Computed values

r2SCAN+rVV10 gives vanadium at the Si position (site 1 of 2) in two-layer pseudowollastonite (calcium metasilicate) (substitution level 1/6) a substitution energy of 1.85 eV.
GGA-PBEsol gives a (001)-oriented surface of orthorhombic MgLa2 (Cmcm) (5.7 Å thick layer) (remark: doubtful: the cells may differ in a second way, such as a distortion that only some of them made, so their differences needn't come from the stated change) a work function of 3.29 eV.
r2SCAN+D3(BJ) predicts that triclinic ScSb3Se4Te2 (P1) has a lattice constant a of 4.049 Å, a lattice constant b of 7.098 Å and a lattice constant c of 10.10 Å.
HSE predicts that Re substituting for W in TiW3 (R-3m) (1 in 24) has a density of states within about 0.4 eV of the Fermi level of 0.607 states/eV per atom.
r2SCAN+SOC gives a (100)-oriented surface of tetragonal Ca2Rh (I4/mcm) (10.4 Å thick layer) a surface energy of 0.53 J/m2.
GGA-PBEsol gives monoclinic Fe5Pd7 (C2/m) a longitudinal speed of sound in a polycrystal of 5.143 km/s, a transverse speed of sound in a polycrystal of 2.443 km/s and an elastic Debye temperature of 343.5 K.
r²SCAN gives an O_S center (site 2 of 3) in monoclinic Cr5S8 (C2/m) (substitution level 1/16) (remark: not the ground state) a substitution energy of -1.65 eV.
HSE predicts that a (010)-oriented surface of monoclinic Cs4IrO4 (C2/m) (6.7 Å thick layer) has an electron affinity of 0.66 eV.
HSE predicts that a Cd_Mg center (site 1 of 2) in rhombohedral SrMg2Rh (R3m) (substitution level 1/16) has a density of states within about 0.4 eV of the Fermi level of 0.389 states/eV per atom.
LDA+U gives a Pb_Li center in cation-ordered rocksalt lithium orthoniobate (substitution level 1/12) a net spin moment of the cell of 0.958 μB and a largest spin moment on one atom of 0.303 μB.
r²SCAN predicts that monoclinic SnGe4Si (Cm) has a hole mass (harmonic mean over directions) of 0.057 m_e.
SG4 predicts that a Si_In center in fluorite-type PtIn2 (substitution level 1/16) has a substitution energy of 0.20 eV.
r2SCAN+rVV10 predicts that 1T-silicon ditelluride (P-3m1) (remark: doubtful) has a density of states within about 0.4 eV of the Fermi level of 0.353 states/eV per atom.
HISS predicts that the (100) surface of BaRh2GaAs (I4mm) (8.4 Å film) has a density of states within about 0.2 eV of the Fermi level of 0.375 states/eV per atom.
HSE03 predicts that trigonal YPtNi (P31m) has a density of states within about 0.4 eV of the Fermi level of 0.424 states/eV per atom.
r2SCAN-L predicts that a N_i^0 center in tetragonal CaCu2Al2 (P4/nmm) (30-atom supercell) has a density of states within about 0.4 eV of the Fermi level of 0.429 states/eV per atom.
GGA-PBEsol predicts that V3AsN (Cmcm) has a density of states within about 0.4 eV of the Fermi level of 0.914 states/eV per atom.
r2SCAN+rVV10 gives B substituting for O (4-fold site) in Pb3O4 (Pbam) (1 in 16) (remark: doubtful: it relaxed to a cell whose proportions differ from the given one's by over 8%) a substitution energy of 6.21 eV.
SCAN+rVV10 predicts that a (100)-oriented surface of tetragonal SrMgPdGe2 (I-4m2) (8.6 Å thick layer) has a work function of 3.56 eV.
HSE predicts that monoclinic Ag3TeSeS2F (Cm) has a calculated band gap of 2.13 eV.
RPA@r2SCAN gives MgZnTi2O6 (R3) (remark: doubtful: it includes the strain energy of another functional's geometry) an energy of mixing from ZnTiO3 and MgTiO3 in the R-3 structure of 0.675 meV/atom.
WC predicts that cubic TaFeCoGa (F-43m) has a magnetic moment of 0.25 μB/atom.
GGA-PBEsol predicts that a (100)-oriented surface of tetragonal V8N (P42/mnm) (4.3 Å thick layer) has a calculated band gap of 0.00 eV.
DFT-LDA predicts that a (110)-oriented surface of cubic WMn2Al (Fm-3m) (8.3 Å thick layer) has a density of states within about 0.2 eV of the Fermi level of 0.885 states/eV per atom, a spin polarisation near the Fermi level of -21.40 % and a largest spin moment on one atom of 1.813 μB.